First-principles data

formula  space group  method  remark  result
BaSrGa2As2  No. 6  r²SCAN  doubtful: it includes the strain energy of another functional's geometry  formation energy -0.84 eV per atom
TiMoAl2  No. 47  MACE-MPA-0 (machine-learned potential)  -  volume 15.5 Å³ per atom
CuNiSn2  No. 164  GGA-PBE  -  formation energy -0.14 eV per atom
LuYAl2O6  No. 155  MACE-MPA-0 (machine-learned potential)  -  lowest optical phonon at the zone centre (negative if imaginary) -48.26 cm⁻¹